formula, space group, case, method, result
Ho1 S2 Sc1, R-3m, -, DFT (PBE), rigidity modulus 46 GPa; Young's modulus (Y) 120 GPa
Pt2C2O2Cl3, P1, no spin, r2SCAN+D4, density 5.22 g/cm^3
ordered CsAuI0.5Cl2.5, Pmm2, -, r2SCAN+rVV10, volume per atom 31 A^3/atom
Cs2AsBrCl4, I4mm, -, HSE06 hybrid DFT, computed min. direct gap 4.06 eV
Ca1 O3 Zr1, R-3, -, HSE06 hybrid DFT, computed energy gap 6.5 eV
Zr2SbAs, R3m, -, r2SCAN meta-GGA, magnetic moment per atom 0.0 μ_B/atom
B2 Ir1 Os4 Ta2 Ti1, P4/mbm, -, DFT (PBE), E_form -0.5 eV per atom
K4SmZn3, P-3m1, -, "the learned potential PET-OMat, at its own relaxed structure and not DFT's", "MLIP-relaxed volume 44.47 A^3/atom; ML-potential energy of formation for structures optimised with the same potential -0.140 eV per atom; ML-potential decomposition energy (negative if stable, all structures relaxed with the same potential) 38 meV/atom"
BiSbTe2Se, R3m, -, r2SCAN+D4, density 6.83 g/cm^3; energy above the lowest-energy combination of other phases 1 meV/atom
As1 Mg2 N3, Cmc21, -, r2SCAN meta-GGA, density 3.83 g/cm^3; energy above the lowest-energy combination of other phases -139 meV/atom; atomization energy per atom 4.10 eV per atom
RaMnO2, C2/c, -, r2SCAN+U, density 7.13 g/cm^3; energy above the lowest-energy combination of other phases 53 meV/atom
Na2 Pd3 Se4, Immm, -, HSE06 hybrid DFT, computed energy gap 1.0 eV